HSE gives Cl occupying the oxygen site in a-InGaZnO₄ (at an O site originally bonded to Ga at 1.83 Å, In at 2.11 Å, In at 2.18 Å, In at 2.27 Å) (remark: a learned potential made the glass; not checked against measurements; one site in one model; a lower form of another sort isn't counted) a Fermi level, counted upwards from the conduction band minimum, at which the ion takes two electrons and parts into a neutral O vacancy and a distant ion (charge +1) of -0.39 eV.